[HSE06 on r2SCAN geometries] a-InGaZnO4 (cooling rate 270 K/ps), O atom (bonded to 1 Ga and 3 Zn; 3.59 Å from the defect) at interstitial H (charge -1; as a hydroxyl; nearest metals Zn at 2.5 Å, Ga at 2.8 Å, In at 2.9 Å, Zn at 3.0 Å and Ga at 3.1 Å) (remark: such values missed their lab check; a learned potential made the glass; metals trap two of the electrons, and in HSE06 such forms are almost never as stable as charge +1; includes a lasting rearrangement of the glass): quadrupole coupling C_Q of ¹⁷O = -2.24 MHz